Calculated properties

r2SCAN+rVV10 run on regular silicon–oxygen bond near the interface of SiO2 on Si0.75Ge0.25(001) strained to silicon, 0.6 Å into the Si0.75Ge0.25 from interface 1, total charge 0, reaction: Si-O + HF → Si-F + H-O (remark: one path at one site in one model; not checked against measurements) finished: initial-state energy relative to the isolated neutral site and gas-phase HF = -0.22 eV, relative energy of the transition state (zero: separated neutral site and HF gas molecule) = 0.83 eV, energy of the reaction-path end point relative to the neutral site and HF at infinite separation = 0.48 eV
ωB97M-V//r2SCAN+rVV10 run on CdF2(111), reaction Cd* + F* + HCOOH(g) → Cd(HCOO)* + HF(g) at a top Cd atom (originally bonded to 7 F), 1.50 nm² cell (remark: not checked against measurements; a state may be metastable) finished: ligand-uptake reaction energy = -0.25 eV
rev-vdW-DF2 run on layer of atomic O on the Al-terminated γ-TiAl(110) surface, indices of the four-atom cell, 10.2 O atoms/nm² (remark: this method missed its lab check on pure metals) finished: layer adsorption energy per O atom, referenced to H2O(g) minus H2(g), exothermic negative = -2.07 eV
RPBE//rev-vdW-DF2 run on F loss from RuF5* to give RuF4* and F* on the Al-terminated (100) facet of RuAl already carrying 14.9 H adatoms per nm², 1.07 nm² cell (remark: the layer rearranges into a higher form than its reference, and a lower one may exist) finished: energy barrier for the surface reaction from the adsorbed initial state = 0.50 eV
r2SCAN ΔSCF on r2SCAN+rVV10 geometries run on bare monoclinic-phase HfO2 (001) substrate, surface Hf atom (bonded to 6 O, and to Cl of the adsorbate; 1.1 Å below the adsorbate-free surface's top heavy atom) beside intact adsorbed HfCl4, coverage 0.95 per nm² (remark: its lab check passed, but had no case like this; the surface is metastable, as it has a lower form; partly dissociated, with a bond stretched by over 18%; its calibration, in a metal, may not carry over; a bond of the surface opens; less sure for a transition metal in a compound) finished: BE(Hf 4f7/2) relative to E_vac of the surface prior to adsorption (single-line experimental calibration) = 22.27 eV
rev-vdW-DF2 run on CH3 adsorbed on Al/Sc-terminated Al3Sc(111) precovered with 2.5 (MeCp) per nm², 2.03 nm² cell (remark: the surface itself rearranges; may include a further rebuilding of the surface) finished: shortest adsorbate-to-substrate C–Al bond distance = 2.11 angstrom, shortest adsorbate-to-substrate C–Sc bond distance = 2.63 angstrom, shortest adsorbate-to-substrate H–Sc bond distance = 2.23 angstrom, longest carbon-hydrogen bond length in the adsorbate = 1.12 angstrom
HSE06 run on diamond-cubic germanium, complex formed by a fluorine interstitial defect and a substitutional sulfur impurity (F_i–S_Ge), in its lowest form at each charge finished: ΔEf (q = -1, EF = E_VBM) at a hydrostatic volume change ΔV/V0 = -1.5% = 75 meV, strain-induced change in formation energy of the defect in charge state -1 with the Fermi level at the valence band maximum, most favourable orientation, (001) biaxial strain of -2% = -76 meV, change in defect formation energy at -1% strain under uniaxial stress along [110] for charge state -1, most favorable orientation, Fermi level at the VBM = -117 meV
r2SCAN+rVV10 on rescaled rev-vdW-DF2 geometries run on outward hopping of N at the Si termination of NiSi2(111), the most weakly bound atom of an adsorbed layer of 5.9 N atoms/nm² (3 per cell), with the others left on the surface, from its most stable site up to 2.58 Å deep to that on the surface (remark: not checked against measurements; the layer reconstructs the surface, and other reconstructions may be lower; a whole plane shifted sideways, so it may depend on the slab's size; the saddle leads to a state with a displaced host atom) finished: overall classical barrier height (ZPE excluded) = 1.28 eV
r2SCAN run on lanthanum oxide (P-3m1), A-type structure, in tension along [2-1-10], other stresses relaxed (remark: past the first instability in r2SCAN) finished: transverse strain ε_[01-10] under an applied tensile strain of 22.5% = -6.8 %, transverse strain ε_[01-10] under an applied tensile strain of 25% = -6.4 %, transverse strain ε_[01-10] under an applied tensile strain of 27.5% = -3.5 %
r2SCAN run on amorphous In-Ga-Zn oxide (In:Ga:Zn = 2:1:2), Ga atom (bonded to 4 O; 3.42 Å from the defect) at an O vacancy (charge +2; the missing O was bonded to 2 In and 1 Zn; nearest metals In at 2.3 Å, Zn at 2.6 Å, Zn at 2.8 Å, In at 2.9 Å and Zn at 3.2 Å) (remark: not checked against measurements; a learned potential made the glass; without the cell's charged background, about 0.2 eV higher per unit of positive charge; with the core hole its sign may differ) finished: ΔEB(Ga 1s, initial state) with respect to the pristine-film Ga average = 0.14 eV, initial-state Ga 1s core-level binding energy shift relative to the same atom in the defect-free structure = 0.05 eV
r2SCAN+rVV10 run on pristine β-Si3N4(0001), C atom (in C6H18N3Si; bonded to 2 H and N, and to Si of the surface) of reacted SiH(NMe2)3 (split into C6H18N3Si (on N and Si) and H (on N)), coverage 0.67 per nm² (remark: the surface is metastable, as it has a lower form; other products may be lower) finished: interatomic distance between bonded C and H atoms = 1.10 angstrom, interatomic distance between bonded C and N atoms = 1.47 angstrom, C(adsorbate)-Si(surface) bond distance = 1.88 angstrom, height above the topmost non-hydrogen atom of the adsorbate-free surface = 1.4 angstrom
r2SCAN run on non-crystalline In–Ga–Zn oxide with [In]:[Ga]:[Zn] = 1:1:4, In atom (bonded to 5 O; 3.03 Å from the defect) at an O vacancy holding one H (charge +1; as H on metal; the missing O was bonded to 1 In and 2 Zn; nearest metals Zn at 1.7 Å, Zn at 1.7 Å, Zn at 2.8 Å, In at 3.0 Å and In at 3.3 Å) (remark: such values missed their lab check, which had only other elements; a learned potential made the glass; includes a lasting rearrangement of the glass) finished: ¹¹⁵In quadrupole coupling C_Q (eQV_zz/h) = 229 MHz, ηQ = 0.26
r2SCAN+rVV10 run on shorted ZrO2-based FeCAP (Pca21 phase, (001) orientation) with WSi2(001) electrodes terminated by silicon, 8 cation planes thick, tetragonal WSi2 strained to fit the film, abrupt single-domain model, polarization counted from cubic fluorite, polarized from bottom to top, with one O moved from the film's outermost layer into the electrode at the top interface, one per 53 Å², neutral cell (remark: this method missed its lab check) finished: O transfer energy from the film into the electrode = 4.20 eV
ωB97X-D3(BJ) run on product complex of the gas-phase protolysis Ti(N(CH3)2)2Cl2 + CH3OH → Ti(N(CH3)2)(CH3O)Cl2 + HN(CH3)2, singlet finished: d(Ti–N) for the bond broken by the reaction = 2.33 angstrom, Mayer bond order of the Ti–N bond broken in the reaction = 0.36, d(H–O) for the bond broken by the reaction = 2.86 angstrom, Mayer bond order of the H–O bond broken in the reaction = 0.00, d(Ti–O) for the bond formed by the reaction = 1.78 angstrom, Mayer bond index of the Ti-O bond that the reaction creates = 1.06
r2SCAN molecular dynamics run on aluminum (111) (clean starting surface, added bromine coverage 1.2 nm⁻²), recoil ejection of Br from the surface, kick along the outward normal to the Br atom, which has 1 Br-Al bond to the surface and is outermost, 0.83 nm² cell at 0 K, one trajectory after a recoil of 3.66 eV, the departing fragment being the kicked atoms with any ligands that hung on them, less any that have broken away finished: kinetic energy of the departing fragment along the surface normal at t = 17.5 fs = 3.11 eV, kinetic energy of the departing fragment along the surface normal at t = 38.52 fs = 2.25 eV, kinetic energy of the departing fragment along the surface normal at t = 61.86 fs = 1.45 eV, kinetic energy of the departing fragment along the surface normal at t = 94.65 fs = 0.54 eV, kinetic energy of the departing fragment along the surface normal at t = 147.63 fs = 1.05 eV, kinetic energy of the departing fragment along the surface normal at t = 178.79 fs = 0.73 eV
TASK on r2SCAN geometries run on ZnSe (F-43m) with Ga on 3.12% of the Zn sites (6.9×10²⁰ cm⁻³), periodic array of neutral dopants, at the undoped r2SCAN lattice, no spin-orbit coupling (remark: not checked against measurements; its carriers are neither clearly free nor bound) finished: valence-band shift ΔEv relative to the undoped crystal, aligned at the host cores = -0.021 eV, spectral weight retained by the valence band edge = 99 %, gallium character of the valence band edge = 0.2 %, energy of the minority-spin valence band edge relative to the majority-spin edge = 0.012 eV
HSE06 on r2SCAN+rVV10 geometries run on Hf0.5Zr0.5O2:Gd (Pca2₁, 12.5% cation-site substitution, 3.12% of O sites vacant for charge balance), (001) film at 0% biaxial strain, one quasi-random Hf14Zr14Gd4O62 cell, lowest unconstrained path found for polarization reversal in 32 formula units (remark: 4f levels left out) finished: calculated band gap (at the transition state) = 5.24 eV
rev-vdW-DF2 run on Si on Mo's site beside a vacancy of S in free-standing monolayer 2H-MoS2 (remark: such values missed their lab check) finished: (+/0) thermodynamic transition level above the valence band edge = 0.04 eV, donor ionization energy (+/0) = 1.69 eV, defect level ε(+1/0) with respect to the vacuum level = -6.12 eV, acceptor ionization energy (0/−) = 1.30 eV, (0/−) thermodynamic transition level below the conduction band edge = 0.43 eV, defect level ε(0/-1) with respect to the vacuum level = -4.86 eV
r2SCAN run on 4H-silicon carbide (P63mc), calcium incorporated on the carbon sublattice (Ca_C), 4H polytype, hexagonal (h) C site, charge +2, Ca relaxed off the site (remark: rough, as its electronic state depends on the k-points) finished: off-centre shift of calcium relative to the lattice site = 0.97 angstrom
PBEsol on rescaled r2SCAN geometries run on titanium carbide (Fm-3m), oxygen interstitial defect (O_i), most stable site, O takes a site of C and pushes that atom out, O next to 6 Ti and 1 C, host C displaced off the lattice sites, O taken from O2 gas (remark: not checked against measurements) finished: energy of solution ΔE_sol (ZPE not included) = -1.29 eV, heat of solution with the ZPE correction calculated in r2SCAN = -1.26 eV
LDA run on tetragonal P42/nmc ZrO2 with Si and Sn substituting 6.25% and 6.25% of the cations, respectively, stress-free, one quasi-random Zr28Si2Sn2O64 cell (remark: the same calculation in r2SCAN+rVV10 missed its lab check; the monoclinic phase is strongly distorted; a more distorted form of the stress-free monoclinic phase is lower) finished: relative energy (monoclinic phase = 0) = -32.4 meV per formula unit
ωB97M-V//r2SCAN+rVV10 run on (0001) facet of LaF3, ligand transfer F* + BF2Cl → Cl* + BF3, which hands Cl to a top La atom (originally bonded to 9 F), 1.33 nm² cell (remark: not checked against measurements) finished: adsorption energy E_ads prior to reaction, with negative values for exothermic adsorption = -1.37 eV, reaction energy at infinite separation of both reactants and products = -0.86 eV, reaction energy before product desorption, relative to the separated reactants = -1.31 eV, E_des(product) = 0.45 eV
r2SCAN on HSE06 geometries run on theta-alumina (C2/m), complex formed by magnesium incorporated on the aluminum sublattice and magnesium incorporated on the aluminum sublattice (Mg_Al–Mg_Al), charge 0, spin 1, on the Al site with 6 O at a mean 1.93 Å and the Al site with 6 O at a mean 1.93 Å, about Ci symmetry, nucleus: O with 2 Al at 1.82 to 1.96 Å and 1 Mg at 2.13 Å, with the most spin, mean of 2 alike finished: ¹⁷O quadrupole coupling constant = -9.80 MHz, spin density integrated over the atom's Voronoi cell = 0.610 electrons
rev-vdW-DF2 run on SiH2I adsorbed on Si-terminated PtSi(011) (b < a < c) precovered with 15.8 Si nm⁻², 1.58 nm² cell (remark: the surface itself rearranges; the layer rearranges into a lower form than its reference; the search may have missed a lower arrangement of the layer) finished: shortest Si(adsorbate)–Si(surface) bond length = 2.34 angstrom, silicon–hydrogen bond length in the adsorbate = 1.49 angstrom, silicon–iodine bond length in the adsorbate = 2.48 angstrom
RPBE run on Σ7 (321)[-111] symmetric tilt grain boundary in bcc W, pulled along its normal at 0 K with the lateral lattice held, 60-site bicrystal 5.5 Å across at its narrowest with boundaries 13 Å apart, 450 eV cutoff, strain counted from the clean bicrystal's length, tension positive (remark: not fully relaxed) finished: stress along the loading direction at 15% strain = 14.7 GPa, stress along the loading direction at 18% strain = 16.2 GPa
r2SCAN molecular dynamics run on H-terminated Si0.5Ge0.5(100)-(2×1) (one H per dimer atom) after addition of 1.6 HCl per nm², recoil ejection of H from the surface, kick along the outward normal to the H atom, which has 1 H-Ge bond to the surface and lies 0.49 Å below the highest atom, 1.22 nm² cell at 0 K, one trajectory after a recoil of 3.315 eV finished: normal kinetic energy of the H atom at 2.26 fs = 2.28 eV, normal kinetic energy of the H atom at 5.29 fs = 0.98 eV, normal kinetic energy of the H atom at 9.86 fs = 0.44 eV, normal kinetic energy of the H atom at 16.39 fs = 0.22 eV
HSE06 run on wurtzite aluminum nitride (P63mc), complex formed by a nitrogen monovacancy and lithium incorporated on the aluminum sublattice (V_N–Li_Al), charge +2, spin 1/2, about Cs symmetry, nucleus: Al with 4 N at 1.86 to 1.90 Å, 1.9 Å from the atom with the most spin, mean of 2 alike finished: ²⁷Al CQ = 5.31 MHz, quadrupolar asymmetry parameter ηQ = 0.52, spin density integrated over the atom's Voronoi cell = -0.004 electrons, PAW-sphere s spin population of the atom = -0.003 electrons, p-projected spin magnetization within the atom's PAW sphere = -0.005 electrons, integrated d spin density inside the atomic PAW sphere = 0.003 electrons
RPBE on rescaled PBEsol geometries run on Co (P63/mmc), free-standing 0.79 nm thick (0001) film, 4 atomic layers, with 9.6 N atoms/nm² adsorbed in an ordered layer on the top face (remark: this method missed its lab check on elements' work functions) finished: (Φ_top + Φ_bottom)/2 = 5.38 eV
r2SCAN run on ruthenium (P63/mmc), cleavage through a sheet of Cr on Ru sites in the (0001) plane, 3.95 Cr per nm² or 1 per 4 primitive cells of the plane, neutral cell, cut between atomic planes 2.13 Å apart (remark: r2SCAN probably overstates the clean faces' magnetism) finished: decohesion energy without relaxation at a separation of 0.25 Å beyond the equilibrium interplanar spacing = 0.436 J m-2, decohesion energy without relaxation at a separation of 0.45 Å beyond the equilibrium interplanar spacing = 1.124 J m-2, decohesion energy without relaxation at a separation of 0.55 Å beyond the equilibrium interplanar spacing = 1.497 J m-2, decohesion energy without relaxation at a separation of 0.65 Å beyond the equilibrium interplanar spacing = 1.870 J m-2, decohesion energy without relaxation at a separation of 0.9 Å beyond the equilibrium interplanar spacing = 2.754 J m-2, decohesion energy without relaxation at a separation of 1.4 Å beyond the equilibrium interplanar spacing = 4.118 J m-2
ωB97X-D3(BJ) run on gas-phase HfH3(CH3O)···AlH3 adduct formed prior to ligand exchange to HfH4 and AlH2(CH3O), singlet finished: entropy minus the summed entropies of the isolated reactants, all at 1 bar and 298 K = -138.8 J/(mol K), Hf–Al bond length (additional bond between the reactants) = 2.67 angstrom, Hf-Al MBO (additional reactant–reactant bond) = 0.48, Hf–H bond length (additional bond between the reactants) = 2.24 angstrom, Hf-H MBO (additional reactant–reactant bond) = 0.24, H–Al bond length (additional bond between the reactants) = 1.67 angstrom
r2SCAN run on NiAl (Pm-3m), Ir migration by the vacancy mechanism, starting from Ir on Al's site and a vacancy of Al, whose lowest pair has Ir moved to Ni's site (remark: not checked against measurements; a lower, disordered structure isn't counted; an upper bound; activation energies built on it missed their lab check) finished: Em (3D) = 2.35 eV, highest transition-state energy among the impurity hops, referenced to the ground-state impurity–vacancy complex = 1.29 eV
PBEsol ΔSCF on HSE06 geometries run on Si2N2O layer on the (001) surface of silicon, N atom (bonded to 3 Si at 1.69 to 1.78 Å; 4.3 Å from the defect's centre; 1.7 Å into the amorphous Si2N2O from the interface) at an N vacancy (charge +1; 0.7 Å into the amorphous Si2N2O from the interface) in a stack (remark: atoms' shifts narrowly missed their lab check; one small model of the interface; atoms move off their sites; not converged with the cell's size) finished: N 1s core-level shift with respect to the mean binding energy in the interior of a-Si2N2O without the defect = -0.19 eV, N 1s binding energy shift due to initial-state effects, relative to the line averaged over the interior of the amorphous Si2N2O before the defect is introduced = 0.01 eV